Calculated properties

Q: What does DFT (r2SCAN) give for rhombohedral CaAu9Bi2 in R-3m, rhombohedral?
A: The unscreened plasma energy of free electrons is 3.97 eV, the lowest plasmon is 10.82 eV, the plasmonic quality −ε1/ε2 at 633 nm is 0.13, the sunlight absorbed by an opaque piece is 39 %, the daylight through a 10 nm film is 23 % and the width of hyperbolic range is 0.00 eV.

Task: estimate the DFT (r2SCAN) result for monoclinic La3RuSn in Pm, monoclinic.
Answer: log moment slope with log volume 2.63 and hydrostatic bulk modulus 50.9 GPa

Task: estimate the r2SCAN+U result for cubic BiMn6O8(PO4) in F-43m, cubic.
Answer: nearest neighbours (P–O) 1.53 Å, nearest neighbours (Mn–O) 2.00 Å and nearest neighbours (Bi–O) 2.41 Å

Task: estimate the r2SCAN+U result for Mn3ClF5 in Cmmm.
Answer: nearest neighbours (Mn–F) 2.06 Å and nearest neighbours (Mn–Cl) 2.41 Å